Simulation summary

## oxygen interstitial defect in amorphous In-Ga-Zn oxide of metal composition In:Ga:Zn = 5:1:6
r2SCAN results
remark: a learned potential made the glass; not checked against measurements, and a related check on crystals missed
σ of ε(0/-2) over sites: 0.15 eV
SD over sites of the (0/-2) CTL above the VBM: 0.13 eV